First-principles data

CHOH* on the N-terminated ε-TaN(10-11) surface / rev-vdW-DF2 (remark: some starts fell apart, so it may be short-lived) / shortest C–Ta bond length between adsorbate and surface: 2.24 angstrom / shortest O–Ta bond length between adsorbate and surface: 2.15 angstrom / intramolecular C–H bond length of the adsorbed species: 1.10 angstrom / intramolecular C–O bond length of the adsorbed species: 1.54 angstrom / intramolecular O–H bond length of the adsorbed species: 0.98 angstrom